At the r2SCAN on r2SCAN+rVV10 geometries level, a surface O atom (bonded to Si, and to Hf of the adsorbate; 0.1 Å above the adsorbate-free surface's top heavy atom) beside reacted Hf(NEtMe)4 (turned into C12H34HfN4 (with H2 from the slab, on O)) on α-cristobalite SiO2(101) surface with 4.9 single silanol groups per nm² (adsorbed at a surface density of 0.61 × 10¹⁴ per cm²) (remark: other products may be lower) shows a Bader effective charge of oxygen in the ground state of -1.47 e and a Bader charge of O with the core hole (hole charge included) of -0.84 e.